DFT results

At the WC level, Cs2MgCdAsP in I212121 (remark: doubtful: it includes the strain energy of another functional's geometry) shows an alloy formation enthalpy from the P-4m2 parent compounds Cs2MgCdP2 and Cs2MgCdAs2 of 2.050 meV/atom.